Computed values

Q: What does harmonic transition-state theory on optB88-vdW//rev-vdW-DF2 give for the surface reaction Ir(CH2CHCHCH2)_ads → Ir(CH2CHCHCH)_ads + H_ads on single-crystal Ir(100) (remark: the same calculation in rev-vdW-DF2 missed its lab check on barriers)?
A: The log10 of the forward rate constant in s⁻¹ (200 °C) is 8.6, the log10 of the forward rate constant in s⁻¹ (300 °C) is 9.3, the log10 of the forward rate constant in s⁻¹ (400 °C) is 9.9 and the log10 of the backward rate constant in s⁻¹ (300 °C, per site at unit coverages) is 7.8.